Compound & Case & Theory & Remark & Result \\
\hline
hydroxylated anatase TiO$_2$(001) at a terminal OH coverage of 4.7 nm⁻² & O atom (in C3H6O; bonded to C, and to Ti of the surface; accepting an H bond from O) of reacted acetone (turned into C3H7O2 (with OH from the slab, on Ti)), 0.78 nm⁻² coverage & HSE06 ΔSCF on r2SCAN+rVV10 geometries & the real surface's full reconstruction is left out; other products may be lower & binding energy E$_b$ of the oxygen 1s level with respect to the vacuum level of the surface without adsorbates (calibrated to one measured line) 536.79 eV; ΔBE(O 1s) vs. the substrate peak 1.04 eV \\
Si0.5Ge0.5(100), with OH on each dimer's Si and H on its Ge, on alternate sides of the row & O atom (in C5H2F6O2; bonded to C, and to Si of the surface; accepting an H bond from O) of reacted hexafluoroacetylacetone (enol) (inserted into a surface Ge-Si bond), coverage 0.82 per nm² & HSE06 ΔSCF on r2SCAN+rVV10 geometries & its lab check passed, but had no case like this; one random arrangement of the alloy; other products may be lower & binding energy E$_b$ of the oxygen 1s level with respect to the vacuum level of the surface without adsorbates (calibrated to one measured line) 536.64 eV \\
hydroxylated cubic bixbyite Y$_2$O$_3$(111) (3.1 bridging OH/nm²) & O atom (in C5H7O2; bonded to C, and to 2 Y of the surface) of reacted acetylacetone (enol) (split into C5H7O2 (on Y) and H (on O)), 0.52 nm⁻² coverage & PBEsol ΔSCF on r2SCAN+rVV10 geometries & its lab check passed, but had no case like this; other products may be lower & binding energy E$_b$ of the oxygen 1s level with respect to the vacuum level of the surface without adsorbates (calibrated to one measured line) 535.81 eV; ΔBE(O 1s) vs. the substrate peak 2.66 eV \\
hydroxylated monoclinic HfO$_2$($\bar{1}$11) surface (2.3 terminal OH/nm², 2.3 bridging OH/nm²) & surface O atom (bonded to H and Hf, and to Zn of the adsorbate; 0.2 Å above the adsorbate-free surface's top heavy atom) beside the adsorbed product of the step O-ZnEt* + H2O → O-Zn(OH)* + C2H6 (earlier: ZnEt2 binds at O-H and loses Et as C2H6), 0.76 nm⁻² coverage & PBEsol ΔSCF on r2SCAN+rVV10 geometries & its lab check passed, but had no case like this; the product may have lower forms & binding energy E$_b$ of the oxygen 1s level with respect to the vacuum level of the surface without adsorbates (calibrated to one measured line) 537.43 eV; ΔBE(O 1s) vs. the substrate peak 2.08 eV \\
bare β-Ga2O3(010) & surface O atom (bonded to H and 2 Ga; level with the adsorbate-free surface's top heavy atom) beside the adsorbed product of the step H2O → OH* + H* (H2O dissociates at a bond to H), coverage 0.73 per nm² & HSE06 ΔSCF on r2SCAN+rVV10 geometries & its lab check passed, but had no case like this; the surface is metastable, as it has a lower form; the product may have lower forms & binding energy E$_b$ of the oxygen 1s level with respect to the vacuum level of the surface without adsorbates (calibrated to one measured line) 538.61 eV; ΔBE(O 1s) vs. the substrate peak 2.32 eV \\
(101)-oriented α-cristobalite SiO$_2$ with a single-silanol surface concentration of 4.9 × 10¹⁴ cm⁻² & surface O atom (bonded to H and Si, and to Hf of the adsorbate; donating an H bond to O; 0.1 Å above the adsorbate-free surface's top heavy atom) beside the adsorbed product of the step O-Hf(NEtMe)3* + O → O-HfO(NEtMe)2* + NEtMe (earlier: Hf(NEtMe)4 binds at O-H and loses NEtMe as HNEtMe), 0.61 nm⁻² coverage & r2SCAN ΔSCF on r2SCAN+rVV10 geometries & its lab check passed, but had no case like this; the product may have lower forms & binding energy E$_b$ of the oxygen 1s level with respect to the vacuum level of the surface without adsorbates (calibrated to one measured line) 538.48 eV; ΔBE(O 1s) vs. the substrate peak 0.50 eV; O 1s CLS in the initial-state approximation, relative to the substrate peak 0.56 eV; screening component of the substrate-referenced oxygen 1s binding-energy shift -0.06 eV \\
hydroxylated α-Al$_2$O$_3$(0001) termination with 15.3 μ-OH/nm² & O atom (in a molecule with no bond to the surface; bonded to C; accepting 2 H bonds from O) of intact adsorbed 2,2,6,6-tetramethyl-3,5-heptanedione (enol), 0.73 nm⁻² coverage & r2SCAN ΔSCF on r2SCAN+rVV10 geometries & its lab check passed, but had no case like this & binding energy E$_b$ of the oxygen 1s level with respect to the vacuum level of the surface without adsorbates (calibrated to one measured line) 536.48 eV; ΔBE(O 1s) vs. the substrate peak 2.24 eV; O 1s CLS in the initial-state approximation, relative to the substrate peak 2.24 eV; screening component of the substrate-referenced oxygen 1s binding-energy shift 0.00 eV \\
hydroxylated monoclinic ZrO2(-111), with 4.5 bridging OH per nm² & surface O atom (bonded to 3 Zr, and to Si of the adsorbate; 0.9 Å below the adsorbate-free surface's top heavy atom) beside the adsorbed product of the step O-H* + SiH2Cl2 → O-SiH2Cl* + HCl, coverage 0.75 per nm² & HSE06 ΔSCF on r2SCAN+rVV10 geometries & its lab check passed, but had no case like this; the product may have lower forms & binding energy E$_b$ of the oxygen 1s level with respect to the vacuum level of the surface without adsorbates (calibrated to one measured line) 535.30 eV; ΔBE(O 1s) vs. the substrate peak 0.67 eV \\
O-covered W(110) (0.50 ML, threefold sites, 2×1) & surface O atom (bonded to 3 W, and to Mo of the adsorbate; 0.1 Å above the adsorbate-free surface's top heavy atom) beside reacted Mo(CO)6 (split into C5MoO5 (on O) and CO (on W)), 0.88 nm⁻² coverage & RPBE ΔSCF on r2SCAN+rVV10 geometries & its lab check passed, but had no case like this; other products may be lower & O 1s core-level binding energy relative to E$_F$ (calibrated against one experimental peak) 531.09 eV \\
TiN(001)/m-HfO$_2$(010)/TiN(001) stack & O atom (bonded to 1 Mg at 1.92 Å, 1 Hf at 1.95 Å and 1 Ti at 1.96 Å; bonded to the added Mg; 2.0 Å into the monoclinic HfO2(010) from the electrode's outer plane) at Mg on Hf's site (3.2 Å into the monoclinic HfO2(010) from the electrode's outer plane) in a stack & r2SCAN ΔSCF & atoms' shifts narrowly missed their lab check; one small model of the interface; the stack has a lower, rebuilt form; the oxide's binding energies are probably too high & Fermi-level-referenced O 1s binding energy (calibrated with one measured line) 530.24 eV \\
bare θ-TaN(0001), ending in Ta & O atom (in CH2O; bonded to H and C, and to Ta of the surface) of reacted HCOOH (split into CH2O (on Ta) and O (on Ta)), 1.12 nm⁻² coverage & r2SCAN ΔSCF on r2SCAN+rVV10 geometries & its lab check passed, but had no case like this; the surface is metastable, as it has a lower form; other products may be lower & O 1s core-level binding energy relative to E$_F$ (calibrated against one experimental peak) 532.66 eV \\
hydroxylated wurtzite ZnO(10-10), with 3.0 terminal OH, 3.0 bridging OH and 3.0 H2O per nm² & surface O atom (bonded to H and Zn, and to Hf of the adsorbate; accepting an H bond from O; 0.1 Å above the adsorbate-free surface's top heavy atom) beside the adsorbed product of the step O-H* + Hf(NEtMe)4 → O-Hf(NEtMe)3* + HNEtMe, coverage 0.75 per nm² & HSE06 ΔSCF on r2SCAN+rVV10 geometries & its lab check passed, but had no case like this; the product may have lower forms & binding energy E$_b$ of the oxygen 1s level with respect to the vacuum level of the surface without adsorbates (calibrated to one measured line) 536.51 eV; ΔBE(O 1s) vs. the substrate peak 1.56 eV \\